Calculated properties

Calculations on the ligand transfer O* + SOCl2 → O-SOCl* + Cl*, which hands Cl to a top Ti atom (originally bonded to 5 O) on bare rutile TiO2(110) (1.15 nm² cell) with r2SCAN+rVV10 (remark: sensitive to the slab's thickness) yield a Cl-Ti distance at the transition state (a bond that the reaction forms) of 2.55 Å, a S-O distance at the transition state (a bond that the reaction forms) of 2.18 Å, a S-Cl distance at the transition state (a bond that the reaction breaks) of 2.46 Å and a lower bound on the transition state's imaginary frequency of 166 cm-1.